DFT results

compound, space group, method, "electrons per atom (filled shells, Ti 3d)", "band centre from the Fermi level (filled shells, Ti 3d) [eV]", "electrons per atom (filled shells, Zn 3d)", "band centre from the Fermi level (filled shells, Zn 3d) [eV]", "electrons per atom (filled shells, Sb 5s)", "band centre from the Fermi level (filled shells, Sb 5s) [eV]"
ZnTi₆Sb, P6̄m2, DFT-r2SCAN, 3.1, -1.34, 9.9, -7.06, 1.5, -10.96